Computed values

| Formula | Case | Functional | Remark | log10 of the rate constant in s⁻¹ from the adsorbed state at 800 °C | log10 of the rate constant in s⁻¹ from the adsorbed state at 1000 °C |
|---|---|---|---|---|---|
| otherwise H-passivated Si(001)-2×1 surface with rebonded SB steps | reaction NH3(g) → NH2* + H* (dissociative adsorption) at the two atoms of the upper terrace's last dimer (bare Si and bare Si), 4.73 nm² simulation cell | transition-state theory on HSE06-D3(BJ)//r2SCAN+rVV10 with a CCSD(T) cluster correction | r2SCAN+rVV10 missed its lab check on barriers | 9.5 | 10.0 |